DFT results

Task: estimate the r2SCAN+rVV10 result for La2Ru2I in P63/mmc.
Answer: highest plasma frequency of any direction 2.23 eV and ratio of the middle to the lowest plasma frequency 4.1

Task: estimate the r2SCAN+rVV10 result for CaC2-type LuC2 in I4/mmm.
Answer: highest plasma frequency of any direction 8.20 eV and difference between the highest and the lowest plasma frequency 1.24 eV

Q: What does r2SCAN+rVV10 give for Ir2 Li5 in P4/mbm?
A: The highest plasma frequency of any direction is 8.37 eV and the difference between the highest and the lowest plasma frequency is 6.78 eV.

Q: What does r2SCAN+rVV10 give for Nb2B3Cl in Cmcm?
A: The highest plasma frequency of any direction is 5.21 eV and the difference between the highest and the lowest plasma frequency is 4.77 eV.

Q: What does r2SCAN+rVV10 give for Au2 Ca5 Cd1 in I4/mcm?
A: The highest plasma frequency of any direction is 3.26 eV and the difference between the highest and the lowest plasma frequency is 0.33 eV.

Q: What does r2SCAN+rVV10 give for Ag1 Al1 Au7 Cu2 O2 in R3m?
A: The highest plasma frequency of any direction is 7.86 eV and the difference between the highest and the lowest plasma frequency is 7.16 eV.

Q: What does r2SCAN+rVV10 give for Au3Cd5 in I4/mcm?
A: The highest plasma frequency of any direction is 5.14 eV and the difference between the highest and the lowest plasma frequency is 0.01 eV.

Task: estimate the r2SCAN+rVV10 result for Au4 Ca1 Cd2 in I4/mmm.
Answer: highest plasma frequency of any direction 5.56 eV and difference between the highest and the lowest plasma frequency 0.49 eV

Q: What does r2SCAN+rVV10 give for 1T-platinum ditelluride?
A: The highest plasma frequency of any direction is 4.14 eV and the mean plasma frequency within the layers is 4.14 eV.

Q: What does r2SCAN+rVV10 give for Mo2SbS2 in P21/m?
A: The highest plasma frequency of any direction is 4.00 eV and the difference between the highest and the lowest plasma frequency is 2.70 eV.

Task: estimate the r2SCAN+rVV10 result for RaMo3Te3 in P63/m.
Answer: highest plasma frequency of any direction 3.85 eV and difference between the highest and the lowest plasma frequency 3.19 eV

Task: estimate the r2SCAN+rVV10 result for ordered YCI0.75Br0.25 in Cm.
Answer: highest plasma frequency of any direction 4.49 eV and mean plasma frequency within the layers 3.83 eV